Task: estimate the rev-vdW-DF2 result for the decomposition of surface-bound BCl2 to surface-bound BCl and chlorine adatom on Ru(0001) (remark: not checked against measurements).
Answer: reaction energy for separately adsorbed reactants and products -1.06 eV

Q: What does optB88-vdW//rev-vdW-DF2 give for the reaction cyclo[CCHCH(O)CHCHCH]* → cyclo[CCCH(O)CHCHCH]* + H* on Mo(110) (remark: not checked against measurements)?
A: The reaction energy for separately adsorbed reactants and products is -0.05 eV.

Q: What does r2SCAN+rVV10//rev-vdW-DF2 give for C2H5 ligand loss (Al(Me-amd)(C2H5)* → Al(Me-amd)* + C2H5*) on CoAl(110) with mixed Al/Co termination (Me-amd: N,N'-dimethylacetamidinate) (remark: this method puts whole depositions too far uphill; the slab's lower magnetic state isn't used)?
A: The reaction energy for separately adsorbed reactants and products is -0.32 eV.

Q: What does HSE06-D3(BJ)//r2SCAN+rVV10 give for the reaction O-H* + (O)2SiCl2* → (O)3SiCl* + HCl (later ligand exchange; following O-H* + SiCl4 → O-SiCl3* + HCl and then O-H* + O-SiCl3* → (O)2SiCl2* + HCl; the grafted Si is bonded to two O of the surface) on amorphous SiO2 surface with an OH density of 4.1 nm⁻² (1.45 nm² surface cell) (remark: not checked against measurements; may be largely strain; one patch of a glass that a learned potential made)?
A: The overall reaction energy, products separated is 1.15 eV, the surface reaction energy excluding product desorption is 0.84 eV and the desorption energy E_des (gaseous product) is 0.30 eV.